DFT results

Formula & Functional & log₁₀ of the oxide selectivity S_oxide \\
\hline
N,N-dimethyltrimethylsilylamine at a temperature of 200 °C & B3LYP-D3(BJ) energies with OrbMol vibrations in transition-state theory & 9.29 \\
SiMe3(NHtBu), 150 °C & B3LYP-D3(BJ) energies with OrbMol vibrations in transition-state theory & 10.9 \\
(C2H5)3SnN(CH3)2 (T = 120 °C) & B3LYP-D3(BJ) saddle energies with OrbMol vibrations in transition-state theory & 8.53 \\
tetrakis(dimethylamino)titanium (TDMAT) at a process temperature of 150 °C & B3LYP-D3(BJ) energies with OrbMol vibrations in transition-state theory & 8.82 \\
SiH2Cl2, 160 °C & B3LYP-D3(BJ) saddle energies with OrbMol vibrations in transition-state theory & -5.57 \\
bis(dimethylamido)(isopropylamido)methyltin(IV) at a process temperature of 150 °C & B3LYP-D3(BJ) saddle energies with OrbMol vibrations in transition-state theory & 7.92 \\
(diethylamido)(dimethylamido)dimethyltin(IV) at a process temperature of 200 °C & B3LYP-D3(BJ) saddle energies with OrbMol vibrations in transition-state theory & 8.14 \\
SiH2Cl(NMe2), 150 °C & B3LYP-D3(BJ) energies with OrbMol vibrations in transition-state theory & 0.51 \\
SiHCl2(NCCCC), 150 °C & B3LYP-D3(BJ) energies with OrbMol vibrations in transition-state theory & -4.06 \\
SiMe(tBu)(iPr)(OMe), 240 °C & B3LYP-D3(BJ) energies with OrbMol vibrations in transition-state theory & 5.14 \\
Me2BCl at 300 °C & B3LYP-D3(BJ) saddle energies with OrbMol vibrations in transition-state theory & -3.40 \\
GeH3(NMe2), 120 °C & B3LYP-D3(BJ) energies with OrbMol vibrations in transition-state theory & 9.14 \\
BEtCl2, 150 °C & B3LYP-D3(BJ) saddle energies with OrbMol vibrations in transition-state theory & -4.39 \\
CH3B(SCH3)2 (T = 350 °C) & B3LYP-D3(BJ) saddle energies with OrbMol vibrations in transition-state theory & -0.67 \\
SnEt3(NEt2), 300 °C & B3LYP-D3(BJ) saddle energies with OrbMol vibrations in transition-state theory & 7.90 \\